Calculated properties

Q: What does r2SCAN give for a near-interfacial C DB (three back bonds to Si) with added H in a stack of Al2O3 on (0001)-face 4H-SiC (1.0 Å into the 4H-SiC from interface 2, the C face, (000-1), of 4H-SiC against Al2O3) (remark: one site in one model; this method missed its lab check)?
A: The C–H separation at charge state 0 is 1.094 Å, the C-H stretch harmonic vibrational frequency in the 0 charge state is 3050 cm^-1, the anharmonic carbon-hydrogen stretching wavenumber, charge 0 is 2930 cm^-1, the harmonic C–deuterium stretch wavenumber, q = 0 is 2239 cm^-1 and the anharmonic ν(C-D), q = 0 is 2174 cm^-1.